DFT results

Compound & Case & Theory & Remark & Result \\
\hline
a-Si3N4 & reaction Si-N + HF → Si-F + H-N of one molecule with one Si-N bond, lowest obtained in a survey of bonds of the same type & r2SCAN on r2SCAN+rVV10 geometries & barely checked against measurements; a learned potential made the glass; probably about 0.2 eV too low, to judge by coupled cluster on molecules; the molecule may have easier ways to react; the attacked bond doesn't fully break & E(TS) − E(free molecule) − E(empty glass) -0.13 eV \\
clean Ru(0001) & reaction RuCp2 → C10H9Ru* + H* (by C-H scission; RuCp2 = bis(cyclopentadienyl)ruthenium) at a full inhibitor layer of butanethiol (bound by BuSH → C4H9S* + ½ H2; 5.7 per nm²), 1.57 nm² supercell & rev-vdW-DF2//r2SCAN+rVV10 & not checked against measurements; from a constrained structure, not a true saddle & transition-state energy relative to the separated reactants 5.98 eV; activation energy Ea referenced to the adsorbed state 6.50 eV; shift of the transition-state energy by the inhibitor, inhibited less uninhibited surface, each at its best site 7.69 eV \\
amorphous SiO2 surface bearing 4.1 OH groups per nm² & reaction O-H* + HfI4 → O-HfI3* + HI at a full inhibitor layer of (dimethylamino)trimethylsilane (bound by SiMe3(NMe2) + H* → SiC3H9* + C2H7N; 2.8 per nm²), less one molecule per cell,, 1.45 nm² supercell & ωB97M-V//r2SCAN+rVV10 & not checked against measurements; one patch of a glass that a learned potential made; the slab has a lower form & transition-state energy relative to the separated reactants -0.18 eV; activation energy Ea referenced to the adsorbed state 0.79 eV; shift of the transition-state energy by the inhibitor, inhibited less uninhibited surface, each at its best site 0.65 eV; E(adsorbed products) − E(separated reactants) -0.67 eV; E(separated products) − E(separated reactants) -0.25 eV \\
amorphous Al2O3 surface bearing 7.2 OH groups per nm² & reaction O-H* + Mo(PhEt)2 → O-Mo(PhEt)(PhEt·H)* (Mo(PhEt)2 = bis(ethylbenzene)molybdenum) at a full inhibitor layer of aniline (bound by aniline + OH* → C6H6N* + H2O; 4.5 per nm²), 1.11 nm² supercell & rev-vdW-DF2//r2SCAN+rVV10 & not checked against measurements; a structure isn't fully relaxed; a surface atom is drawn up, over an unknown barrier; from a constrained structure, not a true saddle; one patch of a glass that a learned potential made; the slab has a lower form & transition-state energy relative to the separated reactants 8.90 eV; shift of the transition-state energy by the inhibitor, inhibited less uninhibited surface, each at its best site 8.44 eV \\
bare W(110) & reaction HfCp2Me2 → Hf(C5H5)2Me* + Me* (HfCp2Me2 = bis(cyclopentadienyl)dimethylhafnium) at a full inhibitor layer of acetic acid (bound by AcOH → C2H3O2* + ½ H2; 7.4 per nm²), less one molecule per cell,, 1.48 nm² cell & optB88-vdW//r2SCAN+rVV10 & not checked against measurements; from a constrained structure, not a true saddle; the inhibitors move aside, over an unknown barrier & transition-state energy relative to the separated reactants 5.05 eV; activation energy Ea referenced to the adsorbed state 5.66 eV; shift of the transition-state energy by the inhibitor, inhibited less uninhibited surface, each at its best site 6.61 eV \\
amorphous HfO2 with 6.7 OH per nm² & reaction O-H* + HfCl4 → O-HfCl3* + HCl at a full inhibitor layer of pyrrole (bound by pyrrole + OH* → C4H4N* + H2O; 3.3 per nm²), 1.19 nm² cell & HSE06-D3(BJ)//r2SCAN+rVV10 & not checked against measurements; from a constrained structure, not a true saddle; one patch of a glass that a learned potential made; the true top may be higher & transition-state energy relative to the separated reactants -0.04 eV; activation energy Ea referenced to the adsorbed state 1.06 eV; shift of the transition-state energy by the inhibitor, inhibited less uninhibited surface, each at its best site 1.73 eV \\